PET-MAD-S 1.6+D3(BJ) (machine-learned potential) gives CdZn4S4Te in R3m a volume of 22.0 Å³ per atom. PBEsol predicts that orthorhombic Ca₂GeP₂ in Cmc2₁ has a volume of 21.8 Å³ per atom. r²SCAN predicts that ScAl3N4 in P3m1 has a volume of 11.4 Å³ per atom. PET-OMAD-S (machine-learned potential) gives LaTiTaO6 in P-31c a volume of 13.5 Å³ per atom.